First-principles data

At the r²SCAN+rVV10 level, Pbcn-phase HfO2 with Sc substituting 6.25% of the cations, compensated by O vacancies at 1.56% of O sites (epitaxially strained to the (001) plane of the polar phase at -1% biaxial strain, in its own lowest-energy orientation, single Hf30Sc2O63 SQS) shows an effective coordination number of Sc of 5.4, a mean bond length of Sc of 2.082 Å, an effective coordination number of Hf of 5.8, a mean bond length of Hf of 2.079 Å, an effective coordination number of O of 2.9 and a mean bond length of O of 2.080 Å.